[SevenNet-l3i5 (machine-learned potential)] Pb2HfSnO6 (I4/m), -1.6% biaxial strain in the (100) plane: cell volume per atom = 14 A^3/atom
[DFT (PBE)] BInP2 (R3m): a-axis length = 3.681 Å, cell parameter along the c axis = 18.91 Å, ρ = 4.210 g/cm3, ⟨dNN⟩ = 2.136 Å, shortest bond length from In to its first coordination sphere = 2.449 Å, maximum first-shell bond length around indium = 2.541 Å
[SCAN] Fe2OS (C2/m): magnetic moment per atom = 0.0 Bohr magnetons per atom
[optB88-vdW] Cu6AlGa (Pmm2): near-Fermi-level density of states (DOS, window half-width ≈ 0.2 eV) = 0.324 states/eV per atom
[DFT-LDA] NaO6SrTa2 (Cmmm), (001) plane strained biaxially by +2%: maximum first-shell bond length around oxygen = 2.005 Å, out-of-plane strain ε⊥ for the (001) orientation = -0.868 %
[PET-MAD-S 1.6 (machine-learned potential)] titanium(IV) oxide(B), -0.75% [010] uniaxial strain: E_strain = 0.473 meV per atom, longitudinal stress in uniaxial tension (+) or compression (−) = -1.712 GPa
[r2SCAN+D3(BJ)] Bi2Sb2Se3Te3, 2D form, biaxial in-plane strain ε = +0.8%: E_vac − E_CBM = 4.9 eV
[PW91] Se4TaZr, 2D form, biaxial in-plane strain ε = +3.2%: work function = 5.0 eV